Compound & Symmetry & System & Theory & Remark & Result \\
\hline
(Al, H) co-doped rutile TiO$_2$ (2 Ti-site Al and 2 interstitial H in 8 f.u.) & - & lowest-energy arrangement identified, zero stress, space group P1, ideal rutile cell setting with a ≤ b & PBEsol on r2SCAN+rVV10 geometries & not checked against measurements & average Born effective charge of Ti along the a axis 5.13 e; avg. Ti Born effective charge (BEC, bb component) 5.41 e; mean Born effective charge Z*$_{cc}$ of Ti 6.73 e; average Born effective charge of Al along the a axis 3.79 e; avg. Al Born effective charge (BEC, bb component) 3.61 e; mean Born effective charge Z*$_{cc}$ of Al 3.48 e \\
gas-phase dissociation Zr(SiH3)4⁺ (rearranged) → Zr(SiH3)3⁺ (rearranged) + SiH3 & - & - & ωB97M-V//ωB97X-D3(BJ) & not checked against measurements & E$_{diss}$ at 0 K 1.71 eV \\
Si & Fd-3m & ordered alloy with Bi on 1 of 16 Si sites, neutral Si15Bi cell of symmetry F-43m, in shear on (111) along [11-2], other stresses relaxed & RPBE & - & true (Cauchy) shear stress when sheared by 1.4% 0.47 GPa; true (Cauchy) shear stress when sheared by 3.5% 1.11 GPa; true (Cauchy) shear stress when sheared by 7% 2.01 GPa; true (Cauchy) shear stress when sheared by 10.5% 2.77 GPa; true (Cauchy) shear stress when sheared by 14% 3.67 GPa; true (Cauchy) shear stress when sheared by 17.5% 4.56 GPa \\
t-phase ZrO$_2$ (P42/nmc) doped with 3.12% Ga (cation-site basis) and 1.56% F (anion-site basis) & - & fully relaxed Zr$_{31}$GaO$_{63}$F supercell, one special quasi-random structure & r2SCAN+rVV10 & - & effective CN of Ga 4.0; average bond length l$_{av}$ of Ga 1.889 Å; effective CN of Zr 6.5; average bond length l$_{av}$ of Zr 2.149 Å; effective CN of O 3.2; average bond length l$_{av}$ of O 2.138 Å \\
amorphous indium gallium zinc oxide with an atomic ratio of In:Ga:Zn = 3:1:1 & - & In atom (bonded to 5 O; 2.90 Å from the defect) at interstitial H (charge -1; as H on metal; nearest metals In at 2.0 Å, In at 2.0 Å, In at 2.8 Å, In at 2.9 Å and In at 3.0 Å) & HSE06 on r2SCAN geometries & such values missed their lab check, which had only other elements; a learned potential made the glass; usually not the lowest form at this charge; includes a lasting rearrangement of the glass & indium-115 quadrupolar coupling C_Q 186 MHz \\
elemental bismuth (Bi) & #166 & brittle cleavage parallel to the (0001) crystallographic plane, A7 structure, cleaved between atomic layers separated by 2.53 Å & r2SCAN & - & decohesion stress at 1.05 Å opening without atomic relaxation 1.65 GPa; decohesion stress at 1.4 Å opening without atomic relaxation 1.34 GPa; decohesion stress at 1.9 Å opening without atomic relaxation 0.88 GPa; decohesion stress at 2.6 Å opening without atomic relaxation 0.41 GPa; decohesion stress at 3.6 Å opening without atomic relaxation 0.13 GPa \\
β-trisilicon tetranitride & - & gold at an interstitial site (Au$_{i}$), overall spin moment 1 μB when the defect charge is -2, 0 μB when it is -3 & HSE06 + one-dimensional multiphonon theory & one charge is never the lowest (negative U); the repulsion is overstated; depends on where the coupling is taken; such values missed their lab check badly, and real capture can be far faster & σ$_n$(T = 300 K) for direct multiphonon capture of an electron at a defect of charge -2 6.5e-20 cm²; σ$_n$(T = 150 K) for direct multiphonon capture of an electron at a defect of charge -2 2.1e-21 cm²; σ$_n$(T = 450 K) for direct multiphonon capture of an electron at a defect of charge -2 3.1e-19 cm²; direct multiphonon electron capture coefficient at 300 K for the defect in charge state -2 9e-13 cm³/s; thermal activation energy of σ$_n$ near 300 K, electron capture at q = -2 0.11 eV \\
boron at the Σ11 (113)[1$\bar{1}$0] symmetric tilt boundary of body-centered cubic Mo & - & one solute per 0.99 nm² of boundary area & r2SCAN & not checked against measurements & surface segregation energy from an interstitial site in bulk Mo, solute at its most stable site on either fracture surface (negative if bound) -2.95 eV \\
[Ga(C$_2$H$_3$N$_3$)(H$_2$O)$_5$]³⁺ in aqueous solution & - & octahedral, singlet, ligand bound by 1 ring N, protonated at ring N; ligand, in any protonation state: 1,2,4-triazole & ωB97M-V/SMD//B3LYP-D4 with no outer waters & - & highest occupied orbital eigenvalue ε$_H$ -11.019 eV; LUMO energy level (E$_{LUMO}$, potentially a diffuse state) 0.148 eV; continuum solvation energy -1878.1 kJ/mol; dipole moment μ about the centre of mass 14.79 D \\
gaseous CoCp(CNMe) & - & name: (cyclopentadienyl)(methyl isocyanide)cobalt & ωB97M-V//ωB97X-D3(BJ) & not checked against measurements; spin-contaminated & EA_ad 0.45 eV; VDE (anion) 0.94 eV \\
indium gallium zinc oxide (InGaZnO$_4$) & #10 & hydrogen at an interstitial site (H$_{i}$), Ga and Zn ordered in rows, charge +1, atom: Ga with 4 O at 1.85 to 1.88 Å, 3.6 Å from the defect & HSE06 ΔSCF on r2SCAN geometries & such values missed their lab check, which had only other elements & Ga 2p core-electron binding energy shift (ΔCEBE) relative to the pristine lattice 0.61 eV \\
α-SiO$_2$(0001) (quartz, bare siloxane termination + 0.7 adsorbed HCl per nm²) & - & surface unit cell of 1.44 nm² & RPBE//r2SCAN+rVV10 & a rebuilt layer, which a real surface needn't reach & vacuum potential energy step change from the unmodified surface, relative to the deep-slab potential -0.12 eV \\
gaseous Zr(OEt)2 & - & name: diethoxozirconium & r2SCAN-D4//ωB97X-D3(BJ) & not checked against measurements & VDE (anion) 0.54 eV \\
splitting of the B(OH)F-OSi(OH)$_3$ cluster (borosilicate glass model) at its B-O linkage by HF with H$_3$O⁺ participation in aqueous medium & - & 3 more waters included explicitly, 1 mol dm⁻³ etchant with its components already associated, proceeds associatively & r2SCAN-D4/SMD//B3LYP-D4 & this method missed its lab check; the change with temperature is unreliable; rough, as its top isn't a saddle & decadic logarithm of the Eyring–Polanyi rate per bond in s⁻¹ at 80 °C with the pre-formed etchant complex at 1 mol dm⁻³ 6.1 \\
α-Al2O3 & R-3c & vacancy of O next to interstitial H, charge -1, C1 symmetry, local vibrational mode: the 2nd highest of 3, a bend or wag of H across its bonds to Al and Al & r2SCAN & - & deuterium isotopic shift Δν in the harmonic approximation (D substituted for the defect H) -322.8 cm⁻¹; H/D wavenumber ratio in the harmonic approximation on deuteration of the defect 1.344 \\
gaseous NiCl2(py) & - & name: dichloro(pyridine)nickel & PBE0-D3(BJ)//ωB97X-D3(BJ) & the singlet is spin-contaminated, so the true gap is probably about twice this & E$_{el}$(S = 0) − E$_{el}$(S = 1) 0.48 eV \\
free-standing (011) slab of monoclinic (P21/c) HfO$_2$ with 7 cation layers & - & clean surface & r2SCAN+rVV10 & not checked against measurements & vertical distance from cation layer 1 to cation layer 2, counted from the face where the vacuum level is higher 2.037 Å; vertical distance from cation layer 2 to cation layer 3, counted from the face where the vacuum level is higher 1.542 Å; vertical distance from cation layer 3 to cation layer 4, counted from the face where the vacuum level is higher 2.150 Å; vertical distance from cation layer 4 to cation layer 5, counted from the face where the vacuum level is higher 1.488 Å; vertical distance from cation layer 5 to cation layer 6, counted from the face where the vacuum level is higher 2.268 Å; vertical distance from cation layer 6 to cation layer 7, counted from the face where the vacuum level is higher 1.256 Å \\
cyclo[CH(Si)CHCHCHCH] adsorbed on Si-terminated Mo3Si(110) & - & - & rev-vdW-DF2 & - & q$_{Bader}$(ads) -0.07 e; ΔΦ upon adsorption (1 adsorbate per 1.35 nm²) -0.33 eV; harmonic ν$_{max}$ of the adsorbate 3142 cm⁻¹ \\
the aqueous cleavage of the Si-N bond of Si(CH3)(OH)2-NHSiH3 (a cluster model of SiCN) by acid hydrolysis with H3O⁺ & - & 3 further explicit waters, etchant at 1 mol/L, associative path & ωB97M-V/SMD//B3LYP-D4 & this method missed its lab check; ωB97M-V's Si-N barriers are far below those from measured etch rates & electronic part (gas phase) of the Gibbs activation barrier at 25 °C -84.5 kJ/mol; implicit solvation term in ΔG‡ (25 °C) 47.3 kJ/mol; ΔZPE‡ at 25 °C 14.4 kJ/mol; ΔH‡_thermal (25 °C, excl. ZPE) -7.6 kJ/mol; activation entropy term −TΔS‡ at 25 °C 71.1 kJ/mol \\
O segregated to the Rh(111)/Ru(0001) coherent interface & - & areal solute density 1/0.75 nm⁻², commensurate 1:1 surface cells, θ = 0°, ε(Ru) = -0.6%, -0.6% & RPBE & the same calculation in r2SCAN missed its lab check; an idealized interface, with no sites tried inside the Ru; the conductor would break within itself first & Rice-Wang change in work of separation per solute atom, solute on the Rh fracture surface (negative if embrittling) -3.02 eV \\
a-InZnO (In:Zn = 1:3) & - & Zn atom (bonded to 4 O at 1.96 to 2.04 Å), pristine structure from quench run 3 & LAK on r2SCAN geometries & such values missed their lab check; a learned potential made the glass & electric quadrupole interaction constant C_Q(⁶⁷Zn) 17.0 MHz \\
AlMe2Cl adsorbed on a free monolayer of h-BN & - & coverage 0.74 per nm², intact & rev-vdW-DF2//r2SCAN+rVV10 & not checked against measurements & ΔE$_{ads}$ relative to ½ [Al(CH3)2Cl]2(g) 0.12 eV \\
second transition state in the aqueous oxidation of the Si-C bond of Si(OSiH3)3-CH3 (a cluster model of a low-k organosilicate) by HO2⁻ & - & 3 further explicit waters, etchant at 1 mol/L, multistep oxidation; at this point: C-O forms, Si-C breaks and O-O breaks & ωB97M-V/SMD//B3LYP-D4 & probably too high, as this functional overestimates saddles with a long O-O bond & Wiberg bond order (WBO) of the silicon–carbon bond to the leaving group 0.44; IAO-derived charge of the silicon center 1.80 e; IAO charge on the leaving C -0.74 e \\
gas-phase dissociative electron attachment e⁻ + Si(iPr)3 → Si(iPr)2 + iPr⁻ & - & - & B2GP-PLYP-D3(BJ)//ωB97X-D3(BJ) & not checked against measurements & thermodynamic threshold (T = 0 K) 2.73 eV \\
gas-phase dissociative electron attachment e⁻ + GeH3(NEtMe) → GeH3⁻ + NEtMe & - & - & CCSD(T)//ωB97X-D3(BJ) & not checked against measurements & thermodynamic threshold (T = 0 K) 1.45 eV \\
cation-deficient wurtzite Zn$_{0.67}$Mg$_{0.33}$O with 2.08% of cation sites vacant to compensate Ce on 2.08% of cation sites & - & fully relaxed Zn$_{30}$Mg$_{16}$CeO$_{48}$ supercell, one special quasi-random structure & r2SCAN+rVV10 & - & mean net Bader charge of Zn 1.27 e; mean net Bader charge of Mg 1.73 e; mean net Bader charge of Ce 2.34 e; mean net Bader charge of O -1.42 e \\
the gas-phase reaction SiMe3(NHMe) → SiHMe3 + HN=CH2 & - & - & r2SCAN-D4//PBE0-D3(BJ) & not checked against measurements & one-step activation enthalpy at 298 K 320.6 kJ/mol \\
the reactant complex of the gas-phase ligand exchange Pt(acac)2 + AlH(CH3)2 → PtH(acac) + Al(acac)(CH3)2 & - & singlet; acac: acetylacetonate & PBE0-D3(BJ)//ωB97X-D3(BJ) & not checked against measurements & H(298 K) − ΣH(free reactants, 298 K) -68.4 kJ/mol \\
first transition state in the aqueous cleavage of the Si-Si bond of SiF-Si at a corner of a ten-atom cage cut from silicon and capped with H, as on a (111) face (a cluster model of silicon) by water & - & 3 further explicit waters, in pure water, associative path; at this point: Si-O forms & ωB97M-V/SMD//B3LYP-D4 & - & WBI of the Si–Si bond to the leaving group 0.87; IAO-derived charge of the silicon center 0.72 e; IAO charge on the leaving Si 0.11 e; Si-O WBO (bond being formed) 0.45 \\
reaction Ir(CH2CHCH2)3(g) + Al(C2H5)3(g) → IrAl(s) + 15/2 C2H4(g) & - & - & RPBE//rev-vdW-DF2 & this method missed its lab check, putting depositions too far uphill & ΔE$_{elec}$ of reaction -0.36 eV; Gibbs free energy of reaction at 200 °C and 1 bar partial pressure of each gas -4.65 eV; Gibbs free energy of reaction at 300 °C and 1 bar partial pressure of each gas -5.46 eV; Gibbs free energy of reaction at 400 °C and 1 bar partial pressure of each gas -6.26 eV \\
gallium monoarsenide (GaAs) & #216 & cleavage along a (110) plane decorated with H interstitials, Ga and As outermost on both fracture surfaces, cleaved across a 2.00 Å interplanar gap, 8.8 H atoms/nm² in the plane (2 per primitive planar cell), neutral supercell & r2SCAN & the guests' form in the crystal is probably only metastable & decohesion stress at 0.25 Å opening without atomic relaxation 11.3 GPa; decohesion stress at 0.45 Å opening without atomic relaxation 14.8 GPa; decohesion stress at 0.6 Å opening without atomic relaxation 15.4 GPa; decohesion stress at 0.65 Å opening without atomic relaxation 15.4 GPa; decohesion stress at 0.9 Å opening without atomic relaxation 14.0 GPa; decohesion stress at 1.4 Å opening without atomic relaxation 8.68 GPa \\
gas-phase ion-pair formation e⁻ + Ir(CO)(CNMe) → Ir(CO)⁺ + CNMe⁻ (as loosely held pieces) + e⁻ & - & CNMe: methyl isocyanide & B2GP-PLYP-D3(BJ)//ωB97X-D3(BJ) & not checked against measurements & thermodynamic threshold (T = 0 K) 11.37 eV \\